At the DFT (LDA) level, wurtzite ZnO with Li on 8.33% of the cation sites and compensating vacancies on 4.17% of the O sites (stress-free, one quasi-random Zn44Li4O46 cell) (remark: not checked against measurements) shows a longitudinal wave velocity along the c axis at constant electric displacement of 6.29 km s⁻¹. According to DFT (r2SCAN), wurtzite AlN with an In cation site fraction of 25% and every dopant column along c fully occupied (stress-free, Al36In12N48 cell) has a longitudinal wave velocity along the c axis at constant electric displacement of 8.95 km s⁻¹. According to DFT (LDA), wz-Al0.75Sc0.25N with O impurities on 6.25% of anion lattice sites, compensated by vacancies on 2.08% of cation lattice sites ((0001) film at +3% biaxial strain, one quasi-random Al35Sc12N45O3 cell) (remark: not checked against measurements) has a longitudinal wave velocity along the c axis at constant electric displacement of 8.41 km s⁻¹. According to hybrid DFT (HSE06), wurtzite AlN with In on 12.5% of the cation sites and La on 12.5% of the cation sites (stress-free, one quasi-random Al36In6La6N48 cell) has a longitudinal wave velocity along the c axis at constant electric displacement of 8.27 km s⁻¹. At the r2SCAN+rVV10 level, w-GaN:B with B at 16.7% of cation sites (stress-free, one quasi-random Ga40B8N48 cell) (remark: not checked against measurements) shows a longitudinal wave velocity along the c axis at constant electric displacement of 8.15 km s⁻¹. According to DFT-PBEsol, wurtzite Al0.83Sc0.17N with Ga on 50% of the cation sites (stress-free, one quasi-random Ga24Al16Sc8N48 cell) has a longitudinal wave velocity along the c axis at constant electric displacement of 8.10 km s⁻¹. According to DFT (r2SCAN), hexagonal wurtzite Al0.67Sc0.33N with a cation-site Be fraction of 2.08% and an anion-site O fraction of 2.08% (stress-free, one quasi-random Al31Sc16BeN47O cell) has a longitudinal wave velocity along the c axis at constant electric displacement of 8.82 km s⁻¹. At the hybrid DFT (HSE06) level, silicon-doped wurtzite Al0.67Sc0.33N (6.25% of the cation sites) with 2.08% compensating cation vacancies (stress-free, one quasi-random Al28Sc16Si3N48 cell) shows a longitudinal wave velocity along the c axis at constant electric displacement of 8.67 km s⁻¹. At the r2SCAN+rVV10 level, w-AlN:B with B at 16.7% of cation sites ((0001) film at +3% biaxial strain, one quasi-random Al40B8N48 cell) (remark: not checked against measurements) shows a longitudinal wave velocity along the c axis at constant electric displacement of 10.88 km s⁻¹. At the r2SCAN+rVV10 level, Zn-doped wurtzite AlN with 6.25% cation substitution and compensating N vacancies on 2.08% of N sites (stress-free, one quasi-random Al45Zn3N47 cell) shows a longitudinal wave velocity along the c axis at constant electric displacement of 10.58 km s⁻¹. At the DFT (r2SCAN) level, wurtzite Al0.83Sc0.17N with Lu on 16.7% of the cation sites (stress-free, one quasi-random Al32Sc8Lu8N48 cell) shows a longitudinal wave velocity along the c axis at constant electric displacement of 7.49 km s⁻¹. At the DFT-PBEsol level, wurtzite AlN alloyed with Ca and Hf at 8.33% and 8.33% of the cation sites, respectively ((0001) film at 0% biaxial strain, one quasi-random Al40Ca4Hf4N48 cell) (remark: not checked against measurements) shows a longitudinal wave velocity along the c axis at constant electric displacement of 8.58 km s⁻¹.